NiSi(111) slab with one Ir atom substituted at the Si site 0.3 Å below its Ni/Si-terminated surface, indexed with b < a < c, Ir off-site after relaxation
functional: rev-vdW-DF2
height h of Ir above the top atoms of the bare surface: -0.72 angstrom
Ir offset from the lattice site: 1.60 angstrom
Ir–Si nearest-neighbour distance: 2.24 angstrom
Ir–Ni nearest-neighbour distance: 2.40 angstrom
partial charge on Ir from Bader analysis: -1.37 e
maximum displacement of the host atoms: 0.76 angstrom